Computed values

Compound  Symmetry  Method  Result
barium copper arsenide (BaCu₄As₂)  R3̄m  r2SCAN  interband ε2 (3 eV) 9.9; interband ε2 (5 eV) 7.8
Gd₅O₄(SeO₃)₂Cl₃  C2/m  r2SCAN  distance to the next valence band of its spin 0.13 eV
lutetium iridium boride (LuIr₃B₂)  P6/mmm  r2SCAN  mean Bader charge (Lu) 1.79 e; mean Bader charge (Ir) -0.64 e; mean Bader charge (B) 0.06 e
RbHgPdF6  C2  r2SCAN  magnetisation 0.067 T
LaCuPO  P4/nmm  r2SCAN  permittivity at 633 nm (ε1) 8.9; permittivity at 633 nm (ε2) 2.3
cesium barium neptunium oxide (Cs₃Ba₂NpO₆)  C2/m  r2SCAN shifted to the HSE06 gap  calculated onset above band gap 0.04 eV; onset of direct absorption at 10 per μm 5.14 eV; direct absorption at 589 nm 0.00 per μm; efficiency of an ideal solar cell 0.5 μm thick by direct absorption 5.7 %
rubidium manganese osmium oxide (RbMnOsO₆)  P312  r2SCAN  electrons per atom (filled shells, O 2p) 4.8; band centre from the valence band top (filled shells, O 2p) -3.70 eV
Pt(PO₄)(OH)  P1̄  r2SCAN  volume 10.5 Å³ per atom
intermetallic Mg₈PtCu₂  C2/m  r2SCAN  permittivity at 633 nm (ε1) -21; permittivity at 633 nm (ε2) 21
intermetallic La₃Pd₃Cu₂  Cmcm  r2SCAN  wavelength (dip in reflectance) 530 nm; reflectance (dip in reflectance) 45 %
rubidium mercury fluoride (Rb₃Hg₂F₇)  I4/mmm  r2SCAN shifted to the HSE06 gap  refractive index at long wavelengths 1.57; electronic permittivity 2.45; refractive index at 589 nm 1.59; birefringence at long wavelengths 0.000; birefringence at 589 nm 0.002; Abbe number 36
In2GaTiBr6  P-1  HSE06  sizes of the largest moments within atomic spheres (Ti) 0.86 μB